formula; space group; system; theory; remark; result
wolframite-type InNbO4; -; applied [001]–[010] shear of +1.8%; DFT (PBE); -; "strain energy per atom 0.829 meV/atom; shear stress τ 1.179 GPa"
CdHgIn2Al2O8; Pm; -2.4% biaxial strain in the (001) plane, other dimensions held; AM05; -; "strain energy per atom 15.28 meV/atom; average in-plane stress (tensile positive) -8.568 GPa"
HfZr3O8; P-4m2; +1.6% (001) biaxial strain, out-of-plane dimension fixed; rev-vdW-DF2; -; "strain energy per atom 9.491 meV/atom; average in-plane stress (tensile positive) 8.812 GPa"
Ti5NbN6; P-3m1; +2.25% [1-100] uniaxial strain, lateral dimensions fixed; GFN1-xTB (tight binding); -; "strain energy per atom 6.025 meV/atom; σ_uniaxial (tensile > 0) 8.368 GPa"
WC-type NbN; P-6m2; +0.75% biaxial strain in the (0001) plane; SevenNet-0 (machine-learned potential); -; "strain energy per atom 2.211 meV/atom; average in-plane stress (tensile positive) 4.205 GPa"
KCdSb; P4/nmm; -3% biaxial strain in the (001) plane; r2SCAN meta-GGA; -; "strain energy per atom 11.61 meV/atom; average in-plane stress (tensile positive) -1.940 GPa"
Al4MgZnO8; F-43m; (111) in-plane biaxial strain of +1%; rigid-ion Morse (force field); -; "strain energy per atom 2.427 meV/atom; average in-plane stress (tensile positive) 4.117 GPa"
Ga3Al2Sb3Bi2; R3m; +2% biaxial strain in the (0001) plane, other dimensions held; DFT (PBEsol); -; "strain energy per atom 8.022 meV/atom; average in-plane stress (tensile positive) 2.123 GPa"
YCuTe2; P3m1; (10-10) in-plane biaxial strain of -1.2%; PET-MAD-S 1.6+D3(BJ) (machine-learned potential); -; "strain energy per atom 2.481 meV/atom; average in-plane stress (tensile positive) -1.210 GPa"
Cu2In2Se3S; C2; +1.6% [010] uniaxial strain, lateral dimensions fixed; SevenNet-l3i5+D3(BJ) (machine-learned potential); -; "strain energy per atom 1.454 meV/atom; σ_uniaxial (tensile > 0) 1.218 GPa"
SnGe; I-4m2; +2.4% uniaxial deformation along [110]; DFT (PBE); doubtful; strain energy per atom 4.139 meV/atom
SnCSi6; P-42m; (001) in-plane biaxial strain of -1%; DFT (PBEsol); -; "strain energy per atom 1.917 meV/atom; average in-plane stress (tensile positive) -1.625 GPa"
Cu2As2O7; C2; (100) in-plane biaxial strain of +1%; SevenNet-l3i5 (machine-learned potential); not the ground state; "strain energy per atom 0.903 meV/atom; average in-plane stress (tensile positive) 1.088 GPa"
tetragonal Ta5Si3; -; (001) in-plane biaxial strain of +0.8%; PET-OMAD-S (machine-learned potential); -; "strain energy per atom 2.482 meV/atom; average in-plane stress (tensile positive) 3.132 GPa"
NbSiC2; P3m1; +2.4% biaxial strain in the (11-20) plane; PET-OMat-S (machine-learned potential); -; "strain energy per atom 17.13 meV/atom; average in-plane stress (tensile positive) 9.101 GPa"
CdZnSeTe; P3m1; +1.6% uniaxial deformation along [11-20]; PBE+D3; -; "strain energy per atom 0.935 meV/atom; σ_uniaxial (tensile > 0) 0.747 GPa"
In4PAsSb2; P3m1; (0001) in-plane biaxial strain of -0.75%; RPBE; -; "strain energy per atom 1.039 meV/atom; average in-plane stress (tensile positive) -0.662 GPa"
Nb4S3Se5; P3m1; +3% (0001) biaxial strain, out-of-plane dimension fixed; PBE+D3(BJ); -; "strain energy per atom 22.10 meV/atom; average in-plane stress (tensile positive) 5.777 GPa"
TaNbC; P-3m1; (11-20) in-plane biaxial strain of -1.5%; DFT-LDA; doubtful; strain energy per atom 9.935 meV/atom
LiNbO3-type LiTaO3; -; (0001) in-plane biaxial strain of +1%; PET-MAD-S 1.6 (machine-learned potential); -; "strain energy per atom 1.479 meV/atom; average in-plane stress (tensile positive) 2.248 GPa"
cubic K3Bi; -; +1% uniaxial deformation along [110]; DFT (PBEsol); -; "strain energy per atom 0.174 meV/atom; σ_uniaxial (tensile > 0) 0.154 GPa"
TaNbMo4P6; Cm; -3% biaxial strain in the (100) plane; DFT (PBEsol); -; "strain energy per atom 35.92 meV/atom; average in-plane stress (tensile positive) -13.29 GPa"
CdFe2O4; I4_1/amd; applied [110]–[001] shear of +4.5%; PET-OMat-S (machine-learned potential); doubtful; "strain energy per atom 5.529 meV/atom; shear stress τ 3.206 GPa"
Ag3AsO3; R3c; +1% biaxial strain in the (0001) plane; SevenNet-0 (machine-learned potential); -; "strain energy per atom 0.700 meV/atom; average in-plane stress (tensile positive) 0.763 GPa"
NaCl-type NaBr; -; +3% uniaxial deformation along [001]; DFT (PBE); -; "strain energy per atom 1.943 meV/atom; σ_uniaxial (tensile > 0) 0.892 GPa"
Cr3SnN; R-3m; -3% (11-20) biaxial strain, out-of-plane dimension fixed; CHGNet 0.3.0 (machine-learned potential); -; "strain energy per atom 23.21 meV/atom; average in-plane stress (tensile positive) -12.85 GPa"
Ti2GeSi3; C222; -0.75% uniaxial deformation along [001]; r2SCAN meta-GGA; -; "strain energy per atom 0.962 meV/atom; σ_uniaxial (tensile > 0) -2.809 GPa"
Ga4Al4As7Sb; Pm; -3% uniaxial deformation along [001]; PET-OMAD-S (machine-learned potential); -; "strain energy per atom 7.346 meV/atom; σ_uniaxial (tensile > 0) -3.324 GPa"
B20 RuGe; P213; -1.5% biaxial strain in the (001) plane; DFT (PBEsol); -; "strain energy per atom 5.144 meV/atom; average in-plane stress (tensile positive) -3.967 GPa"
La2Ni4Zn3Ge3; P6/mmm; +2.4% (0001) biaxial strain, out-of-plane dimension fixed; SevenNet-0 (machine-learned potential); -; "strain energy per atom 15.04 meV/atom; average in-plane stress (tensile positive) 5.523 GPa"
Ba3Al2TiO8; Cm; (001) in-plane biaxial strain of -0.5%; MACE-MPA-0 (machine-learned potential); -; "strain energy per atom 0.287 meV/atom; average in-plane stress (tensile positive) -0.586 GPa"
monoclinic ZnWO4; -; (001) in-plane biaxial strain of -0.5%; DFT (PBE); -; "strain energy per atom 0.443 meV/atom; average in-plane stress (tensile positive) -0.999 GPa"